Computed values

## K2NiF4-type Sr2TiO4
r2SCAN results
ρ_calc: 5.01 g/cc
energy relative to competing phases: -11 meV per atom
cohesion energy: 6.15 eV atom⁻¹
observed: density = 4.7 g/cm³

## rutile NbO2
r2SCAN results
magnetic moment per atom: 0.00 μB/atom

## CoGeNS2 (Pca2_1, orthorhombic)
r2SCAN+rVV10 results
E_f: -0.28 eV atom⁻¹

## Bi2WO7 (Cc, monoclinic)
r2SCAN+rVV10 results
mean atomic volume: 15.5 Å^3/atom